Relaxed structures from a DFT study of Cu(C2H5) adsorbed on Al/Cu-terminated θ-CuAl2(101)

They can include metastable forms and reference structures, such as a clean host or a free molecule. Learned potentials proposed many of the starting structures, and made any amorphous part.

A slab (Al48C2Cu25H5), relaxed in rev-vdW-DF2 with the first 30 atoms held:
80
Lattice="12.0884 0 0 -3.0221 11.6434 0 0 0 22.5" pbc="T T F"
Al 3.979 2.763 6
Al 10.023 2.763 6
Al 0.957 6.644 6
Al 7.001 6.644 6
Al -2.065 10.525 6
Al 3.979 10.525 6
Cu 0 1.254 6.348
Cu 6.044 1.254 6.348
Cu 3.022 5.135 6.348
Cu 9.066 5.135 6.348
Cu 0 9.016 6.348
Cu 6.044 9.016 6.348
Al 0.957 3.626 6.696
Al 7.001 3.626 6.696
Al 3.979 7.507 6.696
Al 10.023 7.507 6.696
Al 0.957 11.388 6.696
Al 7.001 11.388 6.696
Al 2.065 1.235 7.896
Al 8.11 1.235 7.896
Al -0.957 5.116 7.896
Al 5.088 5.116 7.896
Al 2.065 8.997 7.896
Al 8.11 8.997 7.896
Cu 3.022 3.607 8.244
Cu 9.066 3.607 8.244
Cu 0 7.488 8.244
Cu 6.044 7.488 8.244
Cu 3.022 11.369 8.244
Cu 9.066 11.369 8.244
Al 5.063 2.078 8.603
Al 11.132 2.078 8.633
Al 2.05 5.966 8.596
Al 8.088 5.96 8.595
Al -0.985 9.832 8.58
Al 5.071 9.844 8.591
Al 0.972 11.311 9.71
Al 0.966 3.594 9.758
Al 7.011 3.575 9.783
Al 3.997 7.439 9.777
Al 10.033 7.451 9.756
Al 7.008 11.325 9.762
Cu -0.017 5.937 10.134
Cu 3.015 9.802 10.143
Cu 9.051 9.807 10.148
Cu 9.055 2.046 10.152
Cu 2.995 2.056 10.178
Cu 6.037 5.93 10.156
Al 4.026 4.424 10.363
Al 0.949 0.504 10.533
Al 7.017 0.49 10.517
Al 9.997 4.403 10.484
Al 0.971 8.258 10.498
Al 7.005 8.265 10.507
Al 5.051 2.001 11.647
Al -1.007 9.717 11.642
Al 11.097 2.032 11.696
Al 1.975 5.896 11.71
Al 8.046 5.883 11.67
Al 5.048 9.768 11.653
Cu 3.046 0.357 11.936
Cu 9.102 0.435 12.041
Cu -0.053 4.329 11.986
Cu 3.049 8.188 12.029
Cu 9.072 8.184 12.035
Cu 6.064 4.305 12.095
Al 1.668 10.261 12.329
Al 7.712 10.285 12.341
Al 7.736 2.526 12.351
Al 1.72 2.638 12.359
Al -1.369 6.409 12.353
Al 4.707 6.418 12.364
Cu 3.626 4.16 12.742
C 2.518 3.05 14.294
H 1.472 3.167 14.639
H 2.947 4.024 14.641
H 2.78 0.919 14.743
H 4.285 1.846 14.754
C 3.217 1.894 15.014
H 3.143 2.001 16.108

A slab (Al48C2Cu25H5), relaxed in rev-vdW-DF2 with the first 30 atoms held:
80
Lattice="12.0884 0 0 -3.0221 11.6434 0 0 0 22.5" pbc="T T F"
Al 3.979 2.763 6
Al 10.023 2.763 6
Al 0.957 6.644 6
Al 7.001 6.644 6
Al -2.065 10.525 6
Al 3.979 10.525 6
Cu 0 1.254 6.348
Cu 6.044 1.254 6.348
Cu 3.022 5.135 6.348
Cu 9.066 5.135 6.348
Cu 0 9.016 6.348
Cu 6.044 9.016 6.348
Al 0.957 3.626 6.696
Al 7.001 3.626 6.696
Al 3.979 7.507 6.696
Al 10.023 7.507 6.696
Al 0.957 11.388 6.696
Al 7.001 11.388 6.696
Al 2.065 1.235 7.896
Al 8.11 1.235 7.896
Al -0.957 5.116 7.896
Al 5.088 5.116 7.896
Al 2.065 8.997 7.896
Al 8.11 8.997 7.896
Cu 3.022 3.607 8.244
Cu 9.066 3.607 8.244
Cu 0 7.488 8.244
Cu 6.044 7.488 8.244
Cu 3.022 11.369 8.244
Cu 9.066 11.369 8.244
Al 5.074 2.088 8.595
Al 11.106 2.077 8.594
Al 2.039 5.952 8.58
Al 8.089 5.959 8.591
Al -0.955 9.843 8.631
Al 5.054 9.837 8.604
Al 4.003 7.427 9.708
Al 0.961 11.369 9.748
Al 0.963 3.572 9.751
Al 7.024 3.552 9.791
Al 10.029 7.438 9.763
Al 7.01 11.333 9.78
Cu 3.004 2.06 10.131
Cu -0.017 5.926 10.15
Cu 6.034 5.909 10.148
Cu 9.052 9.803 10.143
Cu 9.059 2.049 10.163
Cu 2.984 9.83 10.203
Al 7.057 0.551 10.332
Al 0.913 0.534 10.474
Al 4.002 4.363 10.502
Al 10.02 4.384 10.506
Al 7.025 8.236 10.512
Al 0.96 8.254 10.525
Al 2.017 5.82 11.64
Al 5.074 9.743 11.623
Al 4.981 1.977 11.738
Al 11.06 2.007 11.675
Al 8.061 5.878 11.657
Al -1.034 9.791 11.693
Cu 3.075 8.095 11.929
Cu 2.925 0.458 11.973
Cu -0.003 4.305 12.034
Cu 6.074 4.277 12.037
Cu 9.095 8.186 12.04
Cu 9.1 0.413 12.089
Al 4.697 6.348 12.348
Al -1.368 6.392 12.344
Al 7.742 10.277 12.35
Al 1.592 10.354 12.331
Al 1.646 2.542 12.35
Al 7.685 2.467 12.396
Cu 6.65 0.144 12.657
C 2.43 10.521 14.22
H 3.465 10.929 14.398
H 2.595 9.454 14.463
H 4.307 0.601 14.935
H 0.484 10.693 15.207
C 1.464 11.193 15.205
H 1.857 11.168 16.233

A slab (Al48C2Cu25H5), relaxed in rev-vdW-DF2 with the first 30 atoms held:
80
Lattice="12.0884 0 0 -3.0221 11.6434 0 0 0 22.5" pbc="T T F"
Al 3.979 2.763 6
Al 10.023 2.763 6
Al 0.957 6.644 6
Al 7.001 6.644 6
Al -2.065 10.525 6
Al 3.979 10.525 6
Cu 0 1.254 6.348
Cu 6.044 1.254 6.348
Cu 3.022 5.135 6.348
Cu 9.066 5.135 6.348
Cu 0 9.016 6.348
Cu 6.044 9.016 6.348
Al 0.957 3.626 6.696
Al 7.001 3.626 6.696
Al 3.979 7.507 6.696
Al 10.023 7.507 6.696
Al 0.957 11.388 6.696
Al 7.001 11.388 6.696
Al 2.065 1.235 7.896
Al 8.11 1.235 7.896
Al -0.957 5.116 7.896
Al 5.088 5.116 7.896
Al 2.065 8.997 7.896
Al 8.11 8.997 7.896
Cu 3.022 3.607 8.244
Cu 9.066 3.607 8.244
Cu 0 7.488 8.244
Cu 6.044 7.488 8.244
Cu 3.022 11.369 8.244
Cu 9.066 11.369 8.244
Al 5.059 2.069 8.58
Al 11.115 2.082 8.591
Al 2.066 5.959 8.634
Al 8.084 5.959 8.604
Al -0.979 9.841 8.595
Al 5.072 9.848 8.596
Al 7.016 3.548 9.709
Al 0.964 3.562 9.762
Al 3.988 7.476 9.758
Al 10.033 7.456 9.784
Al 0.966 11.332 9.756
Al 7.02 11.32 9.778
Cu 3.006 2.044 10.148
Cu 9.059 2.039 10.143
Cu 3.004 9.818 10.134
Cu -0.011 5.927 10.151
Cu 6.016 5.937 10.179
Cu 9.059 9.811 10.157
Al 7.048 8.305 10.361
Al 0.96 0.502 10.507
Al 7.016 0.494 10.498
Al 3.971 4.385 10.533
Al 10.038 4.371 10.517
Al 0.929 8.286 10.483
Al 5.037 1.952 11.641
Al 8.072 5.881 11.648
Al 11.092 2.005 11.653
Al 2.027 5.913 11.695
Al -1.022 9.764 11.671
Al 4.996 9.775 11.71
Cu 6.069 4.236 11.933
Cu 3.027 0.421 12.035
Cu 9.093 0.424 12.029
Cu 0.035 4.315 12.04
Cu 2.965 8.211 11.984
Cu 9.086 8.185 12.096
Al 1.667 2.522 12.341
Al 7.713 2.498 12.329
Al -1.33 6.406 12.352
Al 4.732 6.514 12.357
Al 1.652 10.291 12.353
Al 7.727 10.296 12.365
Cu 6.648 8.033 12.737
C 5.519 6.922 14.29
H 4.482 7.086 14.644
H 5.995 7.879 14.623
H 7.238 5.644 14.736
H 5.692 4.788 14.773
C 6.179 5.746 15.016
H 6.134 5.876 16.11

A slab (Al48C2Cu25H5), relaxed in rev-vdW-DF2 with the first 30 atoms held:
80
Lattice="12.0884 0 0 -3.0221 11.6434 0 0 0 22.5" pbc="T T F"
Al 3.979 2.763 6
Al 10.023 2.763 6
Al 0.957 6.644 6
Al 7.001 6.644 6
Al -2.065 10.525 6
Al 3.979 10.525 6
Cu 0 1.254 6.348
Cu 6.044 1.254 6.348
Cu 3.022 5.135 6.348
Cu 9.066 5.135 6.348
Cu 0 9.016 6.348
Cu 6.044 9.016 6.348
Al 0.957 3.626 6.696
Al 7.001 3.626 6.696
Al 3.979 7.507 6.696
Al 10.023 7.507 6.696
Al 0.957 11.388 6.696
Al 7.001 11.388 6.696
Al 2.065 1.235 7.896
Al 8.11 1.235 7.896
Al -0.957 5.116 7.896
Al 5.088 5.116 7.896
Al 2.065 8.997 7.896
Al 8.11 8.997 7.896
Cu 3.022 3.607 8.244
Cu 9.066 3.607 8.244
Cu 0 7.488 8.244
Cu 6.044 7.488 8.244
Cu 3.022 11.369 8.244
Cu 9.066 11.369 8.244
Al 5.09 2.08 8.631
Al 11.099 2.075 8.604
Al 2.04 5.958 8.593
Al 8.096 5.97 8.595
Al -0.978 9.841 8.591
Al 5.061 9.833 8.58
Al 7.005 3.607 9.748
Al 7.024 11.309 9.709
Al 0.966 3.571 9.78
Al 10.046 7.433 9.791
Al 3.985 7.454 9.751
Al 0.963 11.319 9.763
Cu 3.008 2.041 10.143
Cu 6.025 5.942 10.131
Cu 3.005 9.807 10.15
Cu 9.056 9.79 10.148
Cu 9.028 2.069 10.203
Cu -0.008 5.93 10.162
Al 10.079 4.432 10.333
Al 0.981 0.475 10.512
Al 7.003 0.493 10.526
Al 3.934 4.415 10.474
Al 7.023 8.246 10.502
Al 0.954 8.266 10.506
Al 11.118 1.982 11.625
Al 5.039 9.703 11.64
Al 5.012 2.03 11.693
Al 1.994 5.889 11.675
Al 8.004 5.859 11.735
Al -1.005 9.76 11.657
Cu 9.118 0.335 11.93
Cu 3.051 0.424 12.04
Cu 5.947 4.34 11.972
Cu 3.02 8.187 12.034
Cu 9.095 8.159 12.038
Cu 0.035 4.295 12.088
Al 1.698 2.515 12.35
Al 7.64 2.599 12.333
Al 4.668 6.424 12.35
Al 7.719 10.231 12.347
Al 1.654 10.274 12.344
Al -1.38 6.35 12.396
Cu 9.676 4.026 12.66
C 8.476 2.781 14.224
H 9.518 3.167 14.404
H 8.616 1.712 14.473
H 7.369 4.535 14.925
H 6.526 3.006 15.195
C 7.519 3.479 15.199
H 7.903 3.448 16.231

A slab (Al48C2Cu25H5), relaxed in rev-vdW-DF2 with the first 30 atoms held:
80
Lattice="12.0884 0 0 -3.0221 11.6434 0 0 0 22.5" pbc="T T F"
Al 3.979 2.763 6
Al 10.023 2.763 6
Al 0.957 6.644 6
Al 7.001 6.644 6
Al -2.065 10.525 6
Al 3.979 10.525 6
Cu 0 1.254 6.348
Cu 6.044 1.254 6.348
Cu 3.022 5.135 6.348
Cu 9.066 5.135 6.348
Cu 0 9.016 6.348
Cu 6.044 9.016 6.348
Al 0.957 3.626 6.696
Al 7.001 3.626 6.696
Al 3.979 7.507 6.696
Al 10.023 7.507 6.696
Al 0.957 11.388 6.696
Al 7.001 11.388 6.696
Al 2.065 1.235 7.896
Al 8.11 1.235 7.896
Al -0.957 5.116 7.896
Al 5.088 5.116 7.896
Al 2.065 8.997 7.896
Al 8.11 8.997 7.896
Cu 3.022 3.607 8.244
Cu 9.066 3.607 8.244
Cu 0 7.488 8.244
Cu 6.044 7.488 8.244
Cu 3.022 11.369 8.244
Cu 9.066 11.369 8.244
Al 5.063 2.078 8.604
Al 11.131 2.078 8.633
Al 2.05 5.966 8.596
Al 8.089 5.96 8.595
Al -0.985 9.832 8.58
Al 5.071 9.845 8.591
Al 0.972 11.311 9.711
Al 0.966 3.594 9.758
Al 7.011 3.575 9.784
Al 3.997 7.44 9.777
Al 10.033 7.451 9.756
Al 7.008 11.325 9.762
Cu -0.017 5.937 10.135
Cu 3.015 9.802 10.143
Cu 9.051 9.807 10.148
Cu 9.056 2.046 10.152
Cu 2.996 2.056 10.177
Cu 6.038 5.93 10.156
Al 4.026 4.424 10.364
Al 0.95 0.505 10.533
Al 7.016 0.491 10.517
Al 9.998 4.402 10.485
Al 0.97 8.258 10.498
Al 7.005 8.265 10.507
Al 5.05 2.002 11.648
Al -1.007 9.719 11.642
Al 11.099 2.032 11.696
Al 1.975 5.897 11.709
Al 8.046 5.883 11.67
Al 5.049 9.768 11.653
Cu 3.046 0.36 11.938
Cu 9.103 0.435 12.041
Cu -0.051 4.328 11.986
Cu 3.049 8.189 12.029
Cu 9.073 8.184 12.035
Cu 6.064 4.306 12.095
Al 1.668 10.263 12.329
Al 7.713 10.285 12.341
Al 7.736 2.527 12.351
Al 1.726 2.642 12.361
Al -1.368 6.408 12.353
Al 4.709 6.421 12.362
Cu 3.628 4.166 12.745
C 2.528 3.059 14.296
H 1.478 3.16 14.637
H 2.942 4.037 14.648
H 2.814 0.93 14.742
H 4.307 1.875 14.761
C 3.238 1.909 15.016
H 3.158 2.013 16.111

A slab (Al48C2Cu25H5), relaxed in rev-vdW-DF2 with the first 30 atoms held:
80
Lattice="12.0884 0 0 -3.0221 11.6434 0 0 0 22.5" pbc="T T F"
Al 3.979 2.763 6
Al 10.023 2.763 6
Al 0.957 6.644 6
Al 7.001 6.644 6
Al -2.065 10.525 6
Al 3.979 10.525 6
Cu 0 1.254 6.348
Cu 6.044 1.254 6.348
Cu 3.022 5.135 6.348
Cu 9.066 5.135 6.348
Cu 0 9.016 6.348
Cu 6.044 9.016 6.348
Al 0.957 3.626 6.696
Al 7.001 3.626 6.696
Al 3.979 7.507 6.696
Al 10.023 7.507 6.696
Al 0.957 11.388 6.696
Al 7.001 11.388 6.696
Al 2.065 1.235 7.896
Al 8.11 1.235 7.896
Al -0.957 5.116 7.896
Al 5.088 5.116 7.896
Al 2.065 8.997 7.896
Al 8.11 8.997 7.896
Cu 3.022 3.607 8.244
Cu 9.066 3.607 8.244
Cu 0 7.488 8.244
Cu 6.044 7.488 8.244
Cu 3.022 11.369 8.244
Cu 9.066 11.369 8.244
Al 5.062 2.077 8.594
Al 11.118 2.089 8.595
Al 2.044 5.959 8.591
Al 8.083 5.952 8.58
Al -0.99 9.837 8.604
Al 5.089 9.843 8.631
Al 10.046 7.428 9.709
Al 7.005 11.369 9.747
Al 0.979 3.552 9.791
Al 7.007 3.573 9.751
Al 3.985 7.438 9.763
Al 0.966 11.333 9.78
Cu 9.047 2.061 10.131
Cu -0.011 5.909 10.148
Cu 6.027 5.926 10.15
Cu 3.007 9.803 10.143
Cu 3.014 2.049 10.163
Cu 9.027 9.831 10.203
Al 1.012 0.551 10.332
Al 6.955 0.534 10.474
Al 3.975 4.385 10.506
Al 10.045 4.365 10.502
Al 0.98 8.237 10.512
Al 7.003 8.254 10.525
Al 8.061 5.821 11.64
Al -0.97 9.743 11.624
Al 5.015 2.007 11.675
Al 11.025 1.978 11.735
Al 2.017 5.878 11.657
Al 5.01 9.792 11.692
Cu 9.118 8.097 11.93
Cu 8.967 0.459 11.971
Cu 0.028 4.278 12.038
Cu 6.041 4.306 12.034
Cu 3.05 8.186 12.04
Cu 3.056 0.413 12.089
Al 7.689 2.543 12.35
Al -1.347 6.35 12.348
Al 4.676 6.393 12.344
Al 7.635 10.357 12.33
Al 1.641 2.467 12.396
Al 1.697 10.277 12.35
Cu 0.606 0.143 12.658
C 8.464 10.535 14.221
H -2.585 10.93 14.4
H 8.612 9.467 14.471
H 10.369 0.638 14.921
H 6.509 10.748 15.186
C 7.5 11.227 15.194
H 7.881 11.196 16.227
